[r2SCAN+rVV10 with HSE06 band edges] P4/nmm LaSF(001) on Ia-3 Lu2O3(110): valence band lineup (LaSF measured from Lu2O3) = 0.99 eV, conduction band lineup (LaSF measured from Lu2O3) = -2.37 eV
[HSE06 hybrid DFT] tetragonal ZnSnP2(100)/cubic GaP(100) junction, lattice match 2 (remark: not checked against measurements): valence band lineup (ZnSnP2 measured from GaP) = 0.15 eV, conduction band lineup (ZnSnP2 measured from GaP) = -0.35 eV
[r2SCAN+rVV10 with HSE06 band edges] rhombohedral SbI3(0001)/wurtz-stannite Cu2CdSiS4(010) junction: valence band lineup (SbI3 measured from Cu2CdSiS4) = -0.37 eV, conduction band lineup (SbI3 measured from Cu2CdSiS4) = -0.54 eV
[r2SCAN+rVV10 with HSE06 band edges] tetragonal InGaAs2(100) [zincblende (110)]/chalcopyrite CuAlTe2(110) junction (remark: not checked against measurements): valence band lineup (InGaAs2 measured from CuAlTe2) = 0.14 eV, conduction band lineup (InGaAs2 measured from CuAlTe2) = -1.41 eV